At the r²SCAN+rVV10 level, PbLiBrCl₂ (space group #63) shows a band centre from the valence band top (filled shells, Cl 3p) of -1.90 eV.

At the r²SCAN+rVV10 level, SnSbAsSe (space group #160) shows a band centre from the valence band top (filled shells, Se 4p) of -2.90 eV.

At the r²SCAN+U+rVV10 level, MoTl₂I₄Cl₂ (space group #2) shows a band centre from the valence band top (filled shells, I 5p) of -1.72 eV, an electrons per atom (filled shells, Cl 3p) of 5.4 and a band centre from the valence band top (filled shells, Cl 3p) of -2.56 eV.

According to r²SCAN+rVV10, BaGe₂S₅ (space group #227) has a band centre from the valence band top (filled shells, S 3p) of -1.89 eV.

At the r²SCAN+rVV10 level, ordered Rb₁.₅Na₀.₅NpSe₃ (space group #12) shows a band centre from the valence band top (filled shells, Se 4p) of -1.39 eV.

At the r²SCAN+rVV10 level, K2Na2ThSe4 (space group C2/m) shows a band centre from the valence band top (filled shells, Se 4p) of -1.06 eV.

At the r²SCAN+rVV10 level, Rb3Ba2UTe6 (space group C2/m) shows a band centre from the valence band top (filled shells, U 5f) of -0.53 eV, an electrons per atom (filled shells, Te 5s) of 1.8, a band centre from the valence band top (filled shells, Te 5s) of -9.41 eV, an electrons per atom (filled shells, Te 5p) of 4.9 and a band centre from the valence band top (filled shells, Te 5p) of -1.03 eV.

According to r²SCAN, DyAsTe (space group #62) has a band centre from the valence band top (filled shells, Te 5s) of -11.25 eV, an electrons per atom (filled shells, Te 5p) of 4.4 and a band centre from the valence band top (filled shells, Te 5p) of -2.78 eV.

At the r²SCAN+rVV10 level, SnRb₂AsH (space group #11) shows a band centre from the valence band top (filled shells, As 4s) of -9.94 eV, an electrons per atom (filled shells, As 4p) of 4.1, a band centre from the valence band top (filled shells, As 4p) of -1.72 eV, an electrons per atom (filled shells, H 1s) of 1.2 and a band centre from the valence band top (filled shells, H 1s) of -4.58 eV.

According to r²SCAN+rVV10, EuRbSb (space group #129) has a band centre from the valence band top (filled shells, Sb 5s) of -8.64 eV, an electrons per atom (filled shells, Sb 5p) of 4.2 and a band centre from the valence band top (filled shells, Sb 5p) of -1.76 eV.

At the r²SCAN level, TlFe2Se2 (space group Cmcm) shows a band centre from the valence band top (filled shells, Se 4p) of -4.29 eV.

According to r²SCAN+rVV10, PaSc₃Tl₃S₈ (space group #166) has a band centre from the valence band top (filled shells, Pa 5f) of -1.46 eV, an electrons per atom (filled shells, S 3p) of 4.7 and a band centre from the valence band top (filled shells, S 3p) of -3.77 eV.